{"formula": "YPtAg", "sg": "Cmcm", "xc": "r²SCAN", "remark": "metallic, and in good metals electrons carry most of the heat", "carrier thermal conductivity at room temperature according to the Wiedemann–Franz law [W/(m K)]": 48, "bulk-to-shear modulus ratio": 3.21, "longitudinal wave velocity [km s⁻¹]": 3.83, "transverse elastic wave velocity v_t [km s⁻¹]": 1.80, "Debye-averaged speed of sound [km s⁻¹]": 2.02, "θ_Debye [K]": 221, "minimum lattice thermal conductivity [W/(m K)]": 0.55}
{"formula": "HfZrMoPt", "sg": "P4mm", "xc": "r²SCAN", "remark": "metallic, and in good metals electrons carry most of the heat", "carrier thermal conductivity at room temperature according to the Wiedemann–Franz law [W/(m K)]": 39, "bulk-to-shear modulus ratio": 3.00, "longitudinal wave velocity [km s⁻¹]": 4.47, "transverse elastic wave velocity v_t [km s⁻¹]": 2.15, "Debye-averaged speed of sound [km s⁻¹]": 2.41, "θ_Debye [K]": 273, "minimum lattice thermal conductivity [W/(m K)]": 0.70}
{"formula": "ScPt6Al", "sg": "P4/mmm", "xc": "r²SCAN", "remark": "metallic, and in good metals electrons carry most of the heat", "carrier thermal conductivity at room temperature according to the Wiedemann–Franz law [W/(m K)]": 33, "bulk-to-shear modulus ratio": 2.52, "longitudinal wave velocity [km s⁻¹]": 4.58, "transverse elastic wave velocity v_t [km s⁻¹]": 2.33, "Debye-averaged speed of sound [km s⁻¹]": 2.61, "θ_Debye [K]": 314, "minimum lattice thermal conductivity [W/(m K)]": 0.84}
{"formula": "Zr2PtSi2", "sg": "Immm", "xc": "r²SCAN", "remark": "metallic, and in good metals electrons carry most of the heat", "carrier thermal conductivity at room temperature according to the Wiedemann–Franz law [W/(m K)]": 35, "bulk-to-shear modulus ratio": 1.68, "longitudinal wave velocity [km s⁻¹]": 6.07, "transverse elastic wave velocity v_t [km s⁻¹]": 3.49, "Debye-averaged speed of sound [km s⁻¹]": 3.88, "θ_Debye [K]": 450, "minimum lattice thermal conductivity [W/(m K)]": 1.1}
{"formula": "BaCu8As4", "sg": "I4/m", "xc": "r²SCAN", "remark": "metallic, and in good metals electrons carry most of the heat", "κ_e at room temperature (Wiedemann–Franz, PBEsol) [W/(m K)]": 22, "bulk-to-shear modulus ratio": 2.60, "longitudinal wave velocity [km s⁻¹]": 4.22, "transverse elastic wave velocity v_t [km s⁻¹]": 2.13, "Debye-averaged speed of sound [km s⁻¹]": 2.39, "θ_Debye [K]": 279, "minimum lattice thermal conductivity [W/(m K)]": 0.73}
{"formula": "Nd2Zn5Sn", "sg": "Cmcm", "xc": "r²SCAN", "remark": "metallic, and in good metals electrons carry most of the heat", "carrier thermal conductivity at room temperature according to the Wiedemann–Franz law [W/(m K)]": 13, "bulk-to-shear modulus ratio": 1.54, "longitudinal wave velocity [km s⁻¹]": 4.40, "transverse elastic wave velocity v_t [km s⁻¹]": 2.59, "Debye-averaged speed of sound [km s⁻¹]": 2.87, "θ_Debye [K]": 312, "minimum lattice thermal conductivity [W/(m K)]": 0.71}
{"formula": "La2Rh2Au", "sg": "Cmmm", "xc": "r²SCAN", "remark": "metallic, and in good metals electrons carry most of the heat", "carrier thermal conductivity at room temperature according to the Wiedemann–Franz law [W/(m K)]": 15, "bulk-to-shear modulus ratio": 4.74, "longitudinal wave velocity [km s⁻¹]": 3.23, "transverse elastic wave velocity v_t [km s⁻¹]": 1.31, "Debye-averaged speed of sound [km s⁻¹]": 1.48, "θ_Debye [K]": 155, "minimum lattice thermal conductivity [W/(m K)]": 0.40}
{"formula": "HfPtZn", "sg": "Cmcm", "xc": "r²SCAN", "remark": "metallic, and in good metals electrons carry most of the heat", "carrier thermal conductivity at room temperature according to the Wiedemann–Franz law [W/(m K)]": 22, "bulk-to-shear modulus ratio": 2.88, "longitudinal wave velocity [km s⁻¹]": 4.20, "transverse elastic wave velocity v_t [km s⁻¹]": 2.05, "Debye-averaged speed of sound [km s⁻¹]": 2.30, "θ_Debye [K]": 266, "minimum lattice thermal conductivity [W/(m K)]": 0.70}
{"formula": "Zr2TiAl", "sg": "P4/mmm", "xc": "r²SCAN", "remark": "metallic, and in good metals electrons carry most of the heat", "carrier thermal conductivity at room temperature according to the Wiedemann–Franz law [W/(m K)]": 13, "bulk-to-shear modulus ratio": 2.03, "longitudinal wave velocity [km s⁻¹]": 5.38, "transverse elastic wave velocity v_t [km s⁻¹]": 2.94, "Debye-averaged speed of sound [km s⁻¹]": 3.27, "θ_Debye [K]": 361, "minimum lattice thermal conductivity [W/(m K)]": 0.86}
{"formula": "MgTi2Mo", "sg": "P4/mmm", "xc": "r²SCAN", "remark": "metallic, and in good metals electrons carry most of the heat", "κ_e at room temperature (Wiedemann–Franz, PBEsol) [W/(m K)]": 14, "bulk-to-shear modulus ratio": 2.61, "longitudinal wave velocity [km s⁻¹]": 5.41, "transverse elastic wave velocity v_t [km s⁻¹]": 2.72, "Debye-averaged speed of sound [km s⁻¹]": 3.05, "θ_Debye [K]": 349, "minimum lattice thermal conductivity [W/(m K)]": 0.89}
{"formula": "Ti2TaIr", "sg": "P4_2/mmc", "xc": "r²SCAN", "remark": "metallic, and in good metals electrons carry most of the heat", "carrier thermal conductivity at room temperature according to the Wiedemann–Franz law [W/(m K)]": 9.5, "bulk-to-shear modulus ratio": 2.51, "longitudinal wave velocity [km s⁻¹]": 5.09, "transverse elastic wave velocity v_t [km s⁻¹]": 2.60, "Debye-averaged speed of sound [km s⁻¹]": 2.91, "θ_Debye [K]": 343, "minimum lattice thermal conductivity [W/(m K)]": 0.90}
{"formula": "Ta2Cu", "sg": "I4/mcm", "xc": "r²SCAN", "remark": "metallic, and in good metals electrons carry most of the heat", "carrier thermal conductivity at room temperature according to the Wiedemann–Franz law [W/(m K)]": 18, "bulk-to-shear modulus ratio": 2.14, "longitudinal wave velocity [km s⁻¹]": 4.82, "transverse elastic wave velocity v_t [km s⁻¹]": 2.59, "Debye-averaged speed of sound [km s⁻¹]": 2.89, "θ_Debye [K]": 343, "minimum lattice thermal conductivity [W/(m K)]": 0.88}